Computed values

Compound & System & Method & Remark & Result \\
\hline
(Ba, Nb) co-doped monoclinic Hf$_{0.5}$Zr$_{0.5}$O$_2$ (P21/c) with 6.25% Ba and 12.5% Nb on the cation sites & stress-free, one quasi-random Hf13Zr13Nb4Ba2O64 cell & r²SCAN & not checked against measurements; the monoclinic phase is strongly distorted & E − E_Pca2_1 -65.2 meV per formula unit \\
the reaction TaH2Cp2* → TaH2(Cp)* + (Cp)* on N-terminated ε-TaN(10-11) & - & harmonic transition-state theory on r2SCAN+rVV10//rev-vdW-DF2 & the same calculation in rev-vdW-DF2 missed its lab check on barriers; an adsorbate's ring lies on the surface, and has nearly left its metal & log10(k$_1$/s⁻¹), forward step, T = 200 °C 7.4; log10(k$_1$/s⁻¹), forward step, T = 300 °C 8.5; log10(k$_1$/s⁻¹), forward step, T = 400 °C 9.3 \\
AlN & silver incorporated on the aluminum sublattice, charge +1, 3 unpaired electrons, no free-carrier scattering, averaged over directions & HSE06 (partly with r2SCAN force constants) + T-matrix and Boltzmann transport & the same calculation in r2SCAN missed its lab check on dopants that give free carriers; the defect's scattering is probably a little low; leaves out scattering by the defect's spin or reorientation; from a small supercell, whose images affect the defect strongly & 300 K lattice thermal conductivity at a defect density of 1E17 cm-3 337 W/(m·K); phonon thermal conductivity at 300 K and a defect density of 1 × 10¹⁸ cm⁻³ 320 W/(m·K); κ$_L$ at 300 K with 1 × 10¹⁹ defects/cm³ 255 W/(m·K); 300 K lattice thermal conductivity at a defect density of 1E20 cm-3 119 W/(m·K); lattice thermal conductivity κ$_L$ (300 K, 1e21 defects/cm³) 34.1 W/(m·K) \\
transition state of the gas-phase abstraction Mo((CH3)3CN)2(N(CH3)2)2 + CH3 → Mo(CH3C(CH2)(CH3)N)((CH3)3CN)(N(CH3)2)2 + CH4 & doublet path & ωB97X-D3(BJ) & - & imag. freq. (abs. value) 1850 cm^-1; net charge of the first reactant fragment from Hirshfeld population analysis 0.03 e; net spin population on the first reactant fragment 0.52 \\